Computed values

| Formula | Space group | Case | Theory | Remark | Theoretical bandgap [eV] |
|---|---|---|---|---|---|
| PbCdZn$_6$Se$_8$ | No. 111 | - | LMBJ | - | 1.44 |
| LiH$_3$S$_2$ | No. 12 | - | DFT (LDA) | - | 3.68 |
| Zn$_2$SSe | No. 122 | +1% biaxial strain in the (110) plane, other dimensions held | hybrid DFT (HSE06) | - | 2.66 |
| Mo$_2$AlRh | No. 139 | - | hybrid DFT (HSE06) | - | 0.00 |
| WMo | No. 227 | - | DFT (PBEsol) | - | 0.00 |
| BaZnSn | P63/mmc | - | r²SCAN-L | - | 0.00 |
| LuSbS$_4$ | No. 15 | - | DFT (PBEsol) | doubtful: it relaxed to a cell whose proportions differ from the given one's by over 8% | 0.00 |
| Ta$_3$NbCo$_4$Ge$_4$ | No. 215 | +1% uniaxial strain along [110] | HSE12 | - | 1.91 |